First-principles data

AlN(101̄0) passivated with one NH₂ group on every outermost Al and one H atom on every outermost N, band of the symmetric N-H stretch of weakly hydrogen-bonded NH2 bonded to Al (3 modes per cell) at the reacting site before the step N-H* + Hf(NEtMe)4 → N-Hf(NEtMe)3* + HNEtMe, cell area 0.9 nm² by rev-vdW-DF2 (remark: not checked against measurements) -> infrared intensity I⊥ (per cell, field perpendicular to the surface plane) 0.5 km/mol